Simulation summary

Crystal & Theory & Remark & E_seg relative to the same defect in bulk NiAl (negative = bound) [eV] \\
\hline
diffusion of the pair of substitutional Ta and a vacancy on Ni sites along the Σ3 (112)[1-10] symmetric tilt grain boundary in CsCl-type NiAl & DFT (PBEsol) & not checked against measurements & -0.91 \\